Calculated properties

r2SCAN+U predicts that strontium iron titanium oxide (Sr<sub>2</sub>FeTiO<sub>6</sub>) in R-3m, no. 166 has a modulus of rigidity (G) of 109 GPa and a modulus of elasticity in tension of 270 GPa.
r2SCAN+rVV10 predicts that Cs<sub>2</sub>N<sub>3</sub>I in I4/mmm, no. 139 has a modulus of rigidity (G) of 10 GPa and a modulus of elasticity in tension of 25 GPa.
r2SCAN meta-GGA predicts that Ba<sub>6</sub>Li<sub>2</sub>NF<sub>11</sub> in P-3m1, no. 164 has a modulus of rigidity (G) of 19 GPa and a modulus of elasticity in tension of 50 GPa.
r2SCAN meta-GGA gives potassium iridium oxide (K<sub>6</sub>Ir<sub>2</sub>O<sub>9</sub>) in P2<sub>1</sub>/c, no. 14 a modulus of rigidity (G) of 17 GPa and a modulus of elasticity in tension of 43 GPa.
r2SCAN meta-GGA predicts that lead beryllium titanium oxide (PbBe<sub>4</sub>TiO<sub>7</sub>) in F-43m, no. 216 has a modulus of rigidity (G) of 128 GPa and a modulus of elasticity in tension of 319 GPa.
r2SCAN meta-GGA predicts that Bi<sub>3</sub>GeVMoO<sub>12</sub> in Fdd2, no. 43 has a modulus of rigidity (G) of 31 GPa and a modulus of elasticity in tension of 85 GPa.
r2SCAN+U+rVV10 gives VO<sub>2</sub>F in C2/c, no. 15 a modulus of rigidity (G) of 27 GPa and a modulus of elasticity in tension of 66 GPa.
r2SCAN meta-GGA gives Pd<sub>6</sub>LaNa<sub>2</sub>KB<sub>2</sub> in R3m, no. 160 a modulus of rigidity (G) of 19 GPa and a modulus of elasticity in tension of 52 GPa.
r2SCAN+rVV10 predicts that NH<sub>4</sub>GeCl<sub>3</sub> in Pna2<sub>1</sub>, no. 33 has a modulus of rigidity (G) of 5 GPa and a modulus of elasticity in tension of 13 GPa.
r2SCAN meta-GGA gives iron nickel zinc phosphide (Fe<sub>3</sub>Ni<sub>9</sub>Zn<sub>2</sub>P<sub>7</sub>) in P-6, no. 174 a modulus of rigidity (G) of 41 GPa and a modulus of elasticity in tension of 113 GPa.
r2SCAN meta-GGA predicts that Li2HfTiAl4 in P4/mmm has a modulus of rigidity (G) of 57 GPa and a modulus of elasticity in tension of 135 GPa.
r2SCAN+rVV10 gives CrSCl in Pmmn, no. 59 a modulus of rigidity (G) of 29 GPa and a modulus of elasticity in tension of 69 GPa.
r2SCAN+U predicts that FeNaRbCsF<sub>6</sub> in F-43m, no. 216 has a modulus of rigidity (G) of 25 GPa and a modulus of elasticity in tension of 63 GPa.
r2SCAN meta-GGA predicts that barium niobium oxide (BaNb<sub>3</sub>O<sub>6</sub>) in Immm, no. 71 has a modulus of rigidity (G) of 87 GPa and a modulus of elasticity in tension of 219 GPa.
r2SCAN meta-GGA predicts that Bi2Sb3As3O12 in Pc has a modulus of rigidity (G) of 15 GPa and a modulus of elasticity in tension of 36 GPa.
r2SCAN+rVV10 predicts that Sr<sub>3</sub>GeO<sub>5</sub> in P4/ncc, no. 130 has a modulus of rigidity (G) of 46 GPa and a modulus of elasticity in tension of 110 GPa.
r2SCAN meta-GGA predicts that LuAsO4 in Cmcm has a modulus of rigidity (G) of 43 GPa and a modulus of elasticity in tension of 108 GPa.
r2SCAN meta-GGA predicts that Ga<sub>3</sub>O<sub>4</sub>F in Pnnm, no. 58 has a modulus of rigidity (G) of 47 GPa and a modulus of elasticity in tension of 124 GPa.
r2SCAN+rVV10 predicts that Th2GeSe in I41/amd has a modulus of rigidity (G) of 46 GPa and a modulus of elasticity in tension of 119 GPa.
r2SCAN meta-GGA gives zinc manganese nitride (ZnMnN<sub>2</sub>) in P1, no. 1 a modulus of rigidity (G) of 52 GPa and a modulus of elasticity in tension of 140 GPa.
r2SCAN meta-GGA predicts that iron gallium boride (Fe<sub>20</sub>Ga<sub>3</sub>B<sub>6</sub>) in Fm-3m, no. 225 has a modulus of rigidity (G) of 81 GPa and a modulus of elasticity in tension of 210 GPa.
r2SCAN+rVV10 predicts that rubidium sodium bismuth telluride (RbNa<sub>2</sub>BiTe<sub>3</sub>) in P2<sub>1</sub>3, no. 198 has a modulus of rigidity (G) of 8 GPa and a modulus of elasticity in tension of 21 GPa.
r2SCAN+U+rVV10 gives copper gallium oxide (CuGa<sub>3</sub>O<sub>5</sub>) in P2<sub>1</sub>/m, no. 11 a modulus of rigidity (G) of 69 GPa and a modulus of elasticity in tension of 183 GPa.
r2SCAN meta-GGA predicts that delafossite AlCuO<sub>2</sub> in R-3m, no. 166 has a modulus of rigidity (G) of 89 GPa and a modulus of elasticity in tension of 230 GPa.